We ran r²SCAN on a neutral Mo-site vacancy (VMo) in cubic ordered W0.25Mo0.75 [Pm-3n] (periodic cell with 32 atoms) and found that its mean outward shift of the defect site's first shell of neighbours is -0.031 Å and its largest shift of a host atom is 0.108 Å.
We ran r²SCAN on neutral antisite La on the Ga sublattice (LaGa) (site 1 of 3) in tetragonal AlGa4Cu3La2 [P-4m2] (periodic cell with 30 atoms) and found that its mean outward shift of the defect site's first shell of neighbours is 0.249 Å and its largest shift of a host atom is 0.253 Å.
When a neutral Cu-on-In antisite in Y3Cu2In3 [P31m] (24-atom cell) is calculated with r²SCAN, the mean outward shift of the defect site's first shell of neighbours is -0.081 Å and the largest shift of a host atom is 0.243 Å.
We ran PBEsol on a neutral C-site vacancy (VC) (next to 4 Ta and 1 Ti) in monoclinic TiTa3C3Si [Cm] (periodic cell with 24 atoms) and found that its mean outward shift of the defect site's first shell of neighbours is 0.027 Å and its largest shift of a host atom is 0.106 Å.
We ran r²SCAN+D3(BJ) on neutral antisite Sn on the Hf sublattice (SnHf) in trigonal SnHfS2Te2 [P-3m1] (periodic cell with 24 atoms) and found that its mean outward shift of the defect site's first shell of neighbours is 0.059 Å and its largest shift of a host atom is 0.064 Å.
We ran r²SCAN on a neutral Zn-site vacancy (VZn) in rhombohedral Al2Zn3Te6 [R3] (periodic cell with 33 atoms) and found that its mean outward shift of the defect site's first shell of neighbours is -0.304 Å and its largest shift of a host atom is 1.138 Å.
When neutral antisite Au on the Ag sublattice (AuAg) (10-fold site) in orthorhombic Ga2Ag3Au8 [Cmmm] (periodic cell with 26 atoms) is calculated with r²SCAN, the mean outward shift of the defect site's first shell of neighbours is 0.000 Å and the largest shift of a host atom is 0.038 Å.
When a neutral Zn vacancy in RhNiZn2 [P4/mmm] (32-atom cell) is calculated with r²SCAN, the mean outward shift of the defect site's first shell of neighbours is -0.043 Å and the largest shift of a host atom is 0.066 Å.
When a neutral W-site vacancy (VW) (site 1 of 2) in trigonal Al3MoW2N6 [P3m1] (periodic cell with 48 atoms) is calculated with r²SCAN, the mean outward shift of the defect site's first shell of neighbours is 0.088 Å.
We ran r²SCAN on a neutral Ga-site vacancy (VGa) (site 2 of 2) in monoclinic Ga2In3Y3N8 [Pm] (periodic cell with 32 atoms) and found that its mean outward shift of the defect site's first shell of neighbours is 0.373 Å and its largest shift of a host atom is 0.420 Å.
When a neutral Ni-on-Te antisite in Ni5InTe [P4/mmm] (28-atom cell) is calculated with r²SCAN, the mean outward shift of the defect site's first shell of neighbours is -0.091 Å and the largest shift of a host atom is 0.091 Å.
When a neutral Al vacancy (next to 2 As and 2 Sb) in In4Al4As3Sb5 [Fmm2] (32-atom cell) is calculated with r²SCAN, the mean outward shift of the defect site's first shell of neighbours is -0.179 Å and the largest shift of a host atom is 0.260 Å.
We ran r²SCAN on a neutral Fe vacancy (site 3 of 6) in MnFe14Ga [Cmmm] (32-atom cell) and found that its mean outward shift of the defect site's first shell of neighbours is -0.116 Å and its largest shift of a host atom is 0.168 Å.
We ran r²SCAN+D3(BJ) on neutral antisite Se on the S sublattice (SeS) in monoclinic TiHf3S2Se6 [C2/m] (periodic cell with 36 atoms) and found that its mean outward shift of the defect site's first shell of neighbours is 0.023 Å and its largest shift of a host atom is 0.031 Å.
When neutral antisite Ag on the Sr sublattice (AgSr) in monoclinic AuAgSr2O4 [C2/m] (periodic cell with 24 atoms) is calculated with r²SCAN, the mean outward shift of the defect site's first shell of neighbours is -0.010 Å and the largest shift of a host atom is 0.126 Å.
When a neutral Pd-site vacancy (VPd) in rhombohedral Pd3Mg4 [R-3] (periodic cell with 28 atoms) is calculated with r²SCAN, the mean outward shift of the defect site's first shell of neighbours is 0.004 Å and the largest shift of a host atom is 0.191 Å.